Calculated properties

InGaP2 (space group Pmn21), (100) surface, 10.0 Å film
functional: DFT (PBEsol)
electron affinity (EA): 4.25 eV

HfSeTe (space group P3m1)
functional: PBE+D3(BJ)
lattice parameter a: 3.784 Å
unit-cell edge length c: 19.14 Å

In2GaS4 (space group P3m1), neutral vacancy on the S sublattice (V_{S}) (next to 3 In), 28-atom cell, from the pure elements
functional: r²SCAN+D3(BJ)
formation energy E_f: 0.27 eV

Ta3Nb3As2P4 (space group Cm)
functional: DFT (PBEsol)
mixing enthalpy with respect to Cm Nb3AsP2 and Cm Ta3AsP2: -2.241 meV/atom

InGaSSe (space group R3m), neutral vacancy on the S sublattice (V_{S}), 28-atom cell
functional: PBE+D3(BJ)
calculated widest band gap in the vicinity of the Fermi level: 0.499 eV
calculated electronic gap between occupied and empty levels: 0.499 eV

Ga2NAs (space group R3m), S-for-N substitution (S_{N}), 1 in 7
functional: DFT (PBEsol)
lattice parameter a: 3.677 Å
unit-cell edge length c: 17.94 Å
⟨dNN⟩ (dopant site, 4-fold coordination): 2.519 Å
relative change in volume per atom: 5.038 %

RuNi (space group P4/mmm), (101)-oriented surface, 4.2 Å film
functional: DFT (PBEsol)
DOS near EF (about ±0.2 eV): 1.453 states/eV per atom

ScIn3O6 (space group R3)
functional: PBE0
calculated E_gap: 4.17 eV

TiTaSi4 (space group P2/c)
functional: DFT (PBEsol)
calculated E_gap: 0.00 eV

CuZnS2 (space group P3m1), (11-20)-oriented surface, 5.6 Å film
functional: r2SCAN meta-GGA
work function Φ: 5.98 eV

Ta2O5 (space group Cmmm), (010)-oriented surface, 19.7 Å film
functional: DFT (PBE)
calculated E_gap: 0.97 eV
measured: bulk Ta2O5 (phase not stated): band gap 4.0 eV (approximate)

Sc2O3 (space group P-3m1), (0001)-oriented surface, 22.2 Å film
functional: DFT-LDA
calculated smallest direct gap: 3.949 eV
measured: bulk Sc2O3 (Ia-3): band gap 6.0 eV (approximate)

CdS, (11-20)-oriented slab, about 8 Å thick, with Se for the outermost S
functional: DFT (PBE)
electron affinity (EA): 4.18 eV

BaCaF2Cl2 (space group P4mm), S-for-Cl substitution (S_{Cl}) (13-fold site), 25% S
functional: PBEsol0
calculated widest band gap in the vicinity of the Fermi level: 2.866 eV
calculated electronic gap between occupied and empty levels: 2.332 eV
cell spin magnetic moment: 1 Bohr magnetons
largest atomic spin magnetic moment: 0.448 Bohr magnetons

CuSnF6 (space group P-1), neutral F vacancy (site 3 of 3), 32-atom cell, from the pure elements
functional: SevenNet-l3i5 (machine-learned potential)
formation energy E_f: 2.99 eV

Cu2In2S3Se (space group C2), neutral Se-on-S antisite (Se_{S}) (site 1 of 2), 32-atom cell, from the pure elements
functional: DFT-LDA
formation energy E_f: 0.47 eV

HfV3 (space group Cmmm), (010) surface, 9.2 Å film
functional: DFT (PBEsol)
DOS near EF (about ±0.2 eV): 1.505 states/eV per atom

NiSi2 (space group Fm-3m)
functional: DFT-LDA
DOS near EF (about ±0.4 eV): 0.281 states/eV per atom

InAs, neutral interstitial As (As_{i}), 32-atom cell
functional: DFT (PBE)
maximum host-atom displacement Δr_max: 1.363 Å

Mg2AsCl (space group R3m), (11-20)-oriented surface, 4.4 Å film
functional: SCAN
calculated E_gap: 2.02 eV

NbSTe (space group R3m), 2D sheet, 2 layers
functional: PBE+D3(BJ)
DOS near EF (about ±0.2 eV): 1.089 states/eV per atom

LuAgV4O12 (space group P-1), neutral interstitial vanadium, 36-atom cell
functional: B3LYP
calculated electronic gap between occupied and empty levels: 1.468 eV
cell spin magnetic moment: 5 Bohr magnetons
largest atomic spin magnetic moment: 0.852 Bohr magnetons

MoSBr (space group F-43m), (001) surface, 5.0 Å film
functional: PET-OMat-S (machine-learned potential)
E_surf: 0.24 J m-2

Hf3VN4 (space group Cmmm)
functional: DFT (PBEsol)
net magnetic moment μ: 0.13 μB/atom

MnS (space group R-3m), Cd-for-Mn substitution (Cd_{Mn}), 1 in 14
functional: DFT (PBE)
calculated widest band gap in the vicinity of the Fermi level: 0.782 eV
calculated electronic gap between occupied and empty levels: 0.782 eV

brucite-type H2FeO2, 2D sheet, 1 layer
functional: r²SCAN+rVV10
net magnetic moment μ: 0.80 μB/atom

ZrTi2SnS8 (space group Pm), 2D sheet, 2 layers
functional: PBE+D3(BJ)
electron affinity (EA): 5.92 eV

MgCu2 (space group R-3m), Cd-for-Mg substitution (Cd_{Mg}), under -1.5% of biaxial strain in the (111) plane, 1 in 8
functional: DFT (PBEsol)
DOS near EF (about ±0.4 eV): 0.371 states/eV per atom

Al5InSb6 (space group P31m), (10-10) surface, 19.6 Å film
functional: r2SCAN meta-GGA
remark: doubtful: it includes the strain energy of another functional's geometry
E_surf: 0.57 J m-2

ZrNiSi2 (space group Pmn21), (100)-oriented surface, 5.8 Å film
functional: DFT (PBE)
work function Φ: 4.14 eV

AgCuS (space group Pnma), (010)-oriented surface, 7.9 Å film
functional: PET-OMAD-S (machine-learned potential)
E_surf: 0.33 J m-2

hcp Cu (space group P63/mmc), (0001)-oriented surface, 8.2 Å film
functional: CHGNet 0.3.0 (machine-learned potential)
E_surf: 0.84 J m-2
measured: Cu (Fm-3m): mean surface energy 1.67 J/m² (solid-vapour, used for boundary data at 1065 C)